1. copper, vanadium at a substitutional site, 3.7% V: PBEsol+DMFT highest long-lived on-site d-electron moment in the paramagnetic (PM) phase 2.909 μB, largest instantaneous d-shell magnetic moment 3.220 μB
2. gallium(III) fluoride (R-3c), point defect v(F)^{0}, 32-atom cell: r²SCAN cell spin magnetic moment 1 μB, max. atomic spin moment ms 0.056 μB